Calculated properties

Task: estimate the DFT (r2SCAN) result for MgAg2Sb [P4/mmm].
Answer: R at λ = 450 nm 65 %, R at λ = 550 nm 60 %, R at λ = 633 nm 58 % and R at λ = 650 nm 58 %

Task: estimate the DFT (r2SCAN) result for Ag$_4$OF$_2$ [I4/mmm].
Answer: R at λ = 450 nm 23 %, R at λ = 550 nm 22 %, R at λ = 633 nm 21 % and R at λ = 650 nm 22 %

Q: What does DFT (r2SCAN) give for Y5ZrIr6 [Immm]?
A: The R at λ = 450 nm is 34 %, the R at λ = 550 nm is 46 %, the R at λ = 633 nm is 59 % and the R at λ = 650 nm is 61 %.

Q: What does DFT (r2SCAN) give for Mg$_3$NiPd$_2$ [P4/mmm]?
A: The R at λ = 450 nm is 50 %, the R at λ = 550 nm is 57 %, the R at λ = 633 nm is 66 % and the R at λ = 650 nm is 67 %.

Q: What does DFT (r2SCAN) give for W$_2$Ga$_2$Al$_7$ [C2/m]?
A: The R at λ = 450 nm is 50 %, the R at λ = 550 nm is 50 %, the R at λ = 633 nm is 48 % and the R at λ = 650 nm is 49 %.

Q: What does DFT (r2SCAN) give for Pd$_3$PtGa [Pnma]?
A: The R at λ = 450 nm is 56 %, the R at λ = 550 nm is 61 %, the R at λ = 633 nm is 64 % and the R at λ = 650 nm is 64 %.

Q: What does DFT (r2SCAN) give for LaY$_2$Sc$_2$ [P4/mbm]?
A: The R at λ = 450 nm is 60 %, the R at λ = 550 nm is 61 %, the R at λ = 633 nm is 59 % and the R at λ = 650 nm is 59 %.

Q: What does DFT (r2SCAN) give for GaOsO4 [I41md]?
A: The R at λ = 450 nm is 18 %, the R at λ = 550 nm is 33 %, the R at λ = 633 nm is 40 % and the R at λ = 650 nm is 40 %.

Q: What does DFT (r2SCAN) give for Ti$_8$ON$_7$ [Fm$\bar{3}$m]?
A: The R at λ = 450 nm is 49 %, the R at λ = 550 nm is 72 %, the R at λ = 633 nm is 79 % and the R at λ = 650 nm is 80 %.

Task: estimate the DFT (r2SCAN) result for Y2Mg3Pd2 [C2/m].
Answer: R at λ = 450 nm 53 %, R at λ = 550 nm 62 %, R at λ = 633 nm 66 % and R at λ = 650 nm 67 %

Task: estimate the DFT (r2SCAN) result for SrPt$_2$Al$_2$ [I4/mmm].
Answer: R at λ = 450 nm 57 %, R at λ = 550 nm 72 %, R at λ = 633 nm 74 % and R at λ = 650 nm 73 %

Q: What does DFT (r2SCAN) give for InNb$_6$S$_8$ [P$\bar{3}$]?
A: The R at λ = 450 nm is 41 %, the R at λ = 550 nm is 46 %, the R at λ = 633 nm is 43 % and the R at λ = 650 nm is 44 %.

Task: estimate the DFT (r2SCAN) result for Zr$_4$Pt$_2$In$_5$ [P2/m].
Answer: R at λ = 450 nm 52 %, R at λ = 550 nm 54 %, R at λ = 633 nm 56 % and R at λ = 650 nm 56 %

Q: What does DFT (r2SCAN) give for BaMgAu$_2$Ga [I$\bar{4}$m2]?
A: The R at λ = 450 nm is 49 %, the R at λ = 550 nm is 64 %, the R at λ = 633 nm is 69 % and the R at λ = 650 nm is 70 %.

Task: estimate the r2SCAN+rVV10 result for Tl2SnTe5 [I4/mcm].
Answer: R at λ = 450 nm 45 %, R at λ = 550 nm 45 %, R at λ = 633 nm 44 % and R at λ = 650 nm 43 %

Task: estimate the DFT (r2SCAN) result for TmMgIn [P-62m].
Answer: R at λ = 450 nm 58 %, R at λ = 550 nm 61 %, R at λ = 633 nm 63 % and R at λ = 650 nm 63 %